Simulation summary

formula; space group; method; remark; magnetic moment [Bohr magnetons per atom]
Tb2MgNi9Zn3B3; P6/mmm; r2SCAN meta-GGA; 4f moments left out; 0.00
ZrSiTe; P4/nmm; r2SCAN meta-GGA; -; 0.00
BiNiFeSbS2; P21; r2SCAN+rVV10; -; 0.00
Heusler Ru2TaAl; Fm-3m; r2SCAN meta-GGA; -; 0.00
HfNi4P4; P4/mmm; r2SCAN meta-GGA; -; 0.00
Ta5Ba3O15; P4/mbm; r2SCAN meta-GGA; -; 0.00
Y11NaC6; Cm; r2SCAN meta-GGA; the magnetic order is undecided; 0.15
Ta3Si; I-4; r2SCAN meta-GGA; -; 0.00
NaCuAl2Te4; I-4; r2SCAN+rVV10; -; 0.00
AlPd4MgLi4; Cmmm; r2SCAN meta-GGA; -; 0.00
Sn2CuAs3; Cmc2_1; r2SCAN+rVV10; -; 0.00
RhLaSe3; Pnma; r2SCAN+rVV10; -; 0.00